Computed values

Q: What does LDA give for InY2AlN4 (P3m1) (+0.5% biaxial strain in the (0001) plane)?
A: The electron effective mass is 0.17 m_e.

Q: What does PBE+D3(BJ) give for Ga4Sb3As (P-43m) (+2% uniaxial strain along [001])?
A: The density of states within about 0.2 eV of the Fermi level is 0.022 states/eV per atom.

Task: estimate the PBE+D3(BJ) result for HfZrS2Se2 (Cm) (+1.5% uniaxial strain along [001]).
Answer: volume 23 Å³/atom

Task: estimate the PET-OMAD-S (machine-learned potential) result for intermetallic IrCu$_{2}$Al$_{3}$ (Cmmm, No. 65) (+1.2% biaxial strain parallel to (001)).
Answer: energy relative to the unstrained cell 1.765 meV/atom and mean in-plane stress, positive in tension 1.773 GPa